When yttrium iridium gallium germanide (Y<sub>2</sub>Ir<sub>4</sub>GaGe<sub>3</sub>) (space group P-4m2, #115) is calculated with DFT-r2SCAN, the reflectance at 450 nm is 47 %, the reflectance at 550 nm is 48 %, the reflectance at 633 nm is 53 % and the reflectance at 650 nm is 54 %.
When intermetallic Ti<sub>2</sub>VW (space group F-43m, #216) is calculated with DFT-r2SCAN, the reflectance at 450 nm is 50 %, the reflectance at 550 nm is 51 %, the reflectance at 633 nm is 54 % and the reflectance at 650 nm is 55 %.
We ran DFT-r2SCAN on tantalum platinum carbide (Ta<sub>2</sub>PtC) (space group R-3m, #166) and found that its reflectance at 450 nm is 47 %, its reflectance at 550 nm is 51 %, its reflectance at 633 nm is 55 % and its reflectance at 650 nm is 55 %.
When nickel gold silicide (Ni<sub>3</sub>AuSi<sub>6</sub>) (space group R-3m, #166) is calculated with DFT-r2SCAN, the reflectance at 450 nm is 48 %, the reflectance at 550 nm is 48 %, the reflectance at 633 nm is 50 % and the reflectance at 650 nm is 51 %.
We ran DFT-r2SCAN on intermetallic Ba<sub>2</sub>PtAu<sub>2</sub> (space group C2/m, #12) and found that its reflectance at 450 nm is 38 %, its reflectance at 550 nm is 40 %, its reflectance at 633 nm is 40 % and its reflectance at 650 nm is 40 %.
When Y2AgSn3 (space group Fmmm) is calculated with DFT-r2SCAN, the reflectance at 450 nm is 56 %, the reflectance at 550 nm is 59 %, the reflectance at 633 nm is 62 % and the reflectance at 650 nm is 62 %.
When intermetallic Nb<sub>3</sub>Au (space group Cmmm, #65) is calculated with DFT-r2SCAN, the reflectance at 450 nm is 57 %, the reflectance at 550 nm is 61 %, the reflectance at 633 nm is 66 % and the reflectance at 650 nm is 67 %.
When Th2ScAl3 (space group P63/mmc) is calculated with DFT-r2SCAN, the reflectance at 450 nm is 67 %, the reflectance at 550 nm is 67 %, the reflectance at 633 nm is 67 % and the reflectance at 650 nm is 67 %.
When intermetallic Ca<sub>2</sub>PtZn<sub>6</sub> (space group P-3m1, #164) is calculated with DFT-r2SCAN, the reflectance at 450 nm is 68 %, the reflectance at 550 nm is 72 %, the reflectance at 633 nm is 75 % and the reflectance at 650 nm is 75 %.
When lanthanum titanium nitride (LaTi<sub>4</sub>N<sub>6</sub>) (space group Cmcm, #63) is calculated with DFT-r2SCAN, the reflectance at 450 nm is 41 %, the reflectance at 550 nm is 36 %, the reflectance at 633 nm is 31 % and the reflectance at 650 nm is 30 %.
We ran DFT-r2SCAN on lanthanum platinum aluminum silicide (LaPtAl<sub>2</sub>Si) (space group I4mm, #107) and found that its reflectance at 450 nm is 52 %, its reflectance at 550 nm is 54 %, its reflectance at 633 nm is 53 % and its reflectance at 650 nm is 53 %.
When intermetallic Y<sub>4</sub>RhCu<sub>2</sub>Zn (space group R-3m, #166) is calculated with DFT-r2SCAN, the reflectance at 450 nm is 38 %, the reflectance at 550 nm is 40 %, the reflectance at 633 nm is 43 % and the reflectance at 650 nm is 45 %.